Calculated properties

r²SCAN ΔSCF on r²SCAN+rVV10 geometries run on bare W(110), surface W atom (bonded to 10 W, and to 2 C of the adsorbate; level with the adsorbate-free surface's top heavy atom) beside the adsorbed product of the step W(CO)6 → W(CO)5* + CO*, coverage 0.88 per nm² (remark: its lab check passed, but had no case like this; the product may have lower forms) finished: W 4f7/2 core-level binding energy (CLBE, Fermi-level reference, aligned to one measured peak) = 31.04 eV, W 4f7/2 CLS relative to the substrate component = -0.35 eV, initial-state contribution to the W 4f7/2 core-level shift relative to the substrate peak = -0.26 eV, relaxation contribution to the W 4f7/2 chemical shift with respect to the substrate peak = -0.09 eV